Computed values

REBO (force field) run on MoS2, sheet, +1.6% uniaxial strain in its plane, at right angles to a shortest lattice vector, other dimensions held finished: energy relative to the unstrained cell = 3.521 meV/atom, uniaxial stress, positive in tension = 2.417 N/m
r2SCAN run on InP₃O₉ [Cc] finished: lattice constant a = 13.61 Å, lattice constant b = 6.611 Å, lattice constant c = 9.692 Å, density = 3.376 g/cm³, mean distance to the nearest neighbour = 1.555 Å, β of the conventional cell = 127.5 ° [observed: density 3.44 g/cm³ (monoclinic, calculated from lattice parameters)]